formula & system & functional & remark & O K-edge peak absorption cross section (single peak) [Mb] \\
\hline
low-density non-crystalline InGaZnO4 (mass density 5.24 g/cm³) & O atom (neighbours Ga at 1.90 Å (which has 4 O), Ga at 1.93 Å (5 O), In at 2.06 Å (4 O); 2.32 Å from the defect) at an O vacancy (charge +2; the missing O was bonded to 1 In, 1 Ga and 1 Zn; nearest metals Ga at 2.1 Å, In at 2.4 Å, Zn at 2.4 Å, Zn at 2.8 Å and In at 3.2 Å), 1 eV broadening, energy scale calibrated to ZnO's measured peak & r²SCAN with a full core hole & not checked against measurements; a learned potential made the glass & 1.07 \\